Computed values

- amorphous SiBCN with 8% H (modelled as Si28B24N54C8H10), one Xe atom, at one cell's bottleneck, in a ring of 5 Si, 4 B, 1 C and 8 N atoms, centred 1.65 Å from the nearest atom of the undisturbed glass, closest contact Xe to H 2.00 Å: r2SCAN+rVV10 (remark: not checked against measurements; the glass is a bond-switching model) gas permeation barrier, taken as the maximum insertion energy along the easiest path through the glass with respect to the free gas 1.93 eV, percolation barrier for diffusion through the glass, measured from the deepest site 2.16 eV, ZPE correction to the activation energy of permeation 0.02 eV
- amorphous Y2Si2O7, one Kr atom, at one cell's bottleneck, in a ring of 4 Y, 3 Si and 7 O atoms, centred 0.24 Å from the nearest atom of the undisturbed glass, closest contact Kr to O 2.57 Å: r2SCAN on r2SCAN+rVV10 geometries (remark: not checked against measurements; a learned potential made the glass; bonds of the glass change; a lower path may be missing) gas permeation barrier, taken as the maximum insertion energy along the easiest path through the glass with respect to the free gas 4.89 eV, percolation barrier for diffusion through the glass, measured from the deepest site 3.94 eV
- non-crystalline GeS2, one CO2 molecule: r2SCAN on r2SCAN+rVV10 geometries (remark: not checked against measurements; a learned potential made the glass; in some cells the barrier is only a lower bound for its path) median permeation barrier over 5 cells (highest point on the lowest-barrier path through the glass, relative to the free gas) 0.61 eV
- non-crystalline GeSe2, one CO molecule, at the bottleneck of one simulation cell, centered 1.98 Å from the nearest atom of the unperturbed glass, shortest guest–host contact O···Se 2.93 Å: rev-vdW-DF2 on r2SCAN+rVV10 geometries (remark: not checked against measurements; a learned potential made the glass) gas permeation barrier, taken as the maximum insertion energy along the easiest path through the glass with respect to the free gas 0.59 eV, percolation barrier for diffusion through the glass, measured from the deepest site 0.79 eV
- non-crystalline TiSi2O6, one CO molecule, at one cell's bottleneck, in a ring of 2 Ti, 4 Si and 6 O atoms, centred 1.91 Å from the nearest atom of the undisturbed glass, closest contact O to O 2.55 Å: r2SCAN+rVV10 (remark: not checked against measurements; a learned potential made the glass) gas permeation barrier, taken as the maximum insertion energy along the easiest path through the glass with respect to the free gas 0.92 eV, ZPE correction to the activation energy of permeation 0.06 eV
- amorphous CaMgSi2O6, one H2 molecule: PBE0-D3(BJ) on r2SCAN+rVV10 geometries (remark: not checked against measurements; a learned potential made the glass; in some cells a lower path may be missing, or one of the path's saddles is unconfirmed, so the barrier may be too low) median permeation barrier over 5 cells (highest point on the lowest-barrier path through the glass, relative to the free gas) 0.84 eV, median E_a for diffusion (highest transition state on the easiest route through the glass vs. the most stable site, n = 5 cells) 0.95 eV
- non-crystalline LaAlO3, one N2 molecule: rev-vdW-DF2 on r2SCAN+rVV10 geometries (remark: not checked against measurements; a learned potential made the glass; in some cells a lower path may be missing, or the gas only turns or shifts at the saddle, or one of the path's saddles is unconfirmed, so the barrier may be too low, or what the saddle joins is unconfirmed, or the barrier is only a lower bound for its path, or the top is approximate, as no saddle converged) median permeation barrier over 5 cells (highest point on the lowest-barrier path through the glass, relative to the free gas) 2.81 eV
- non-crystalline HfAl2O5, one N2 molecule, at one cell's bottleneck, in a ring of 3 Al, 2 Hf and 5 O atoms, centred 1.62 Å from the nearest atom of the undisturbed glass, closest contact N to O 2.20 Å: PBE0-D3(BJ) on r2SCAN+rVV10 geometries (remark: not checked against measurements; a learned potential made the glass; bonds of the glass change; for the intact gas, which may also react with the glass) gas permeation barrier, taken as the maximum insertion energy along the easiest path through the glass with respect to the free gas 4.60 eV, percolation barrier for diffusion through the glass, measured from the deepest site 3.63 eV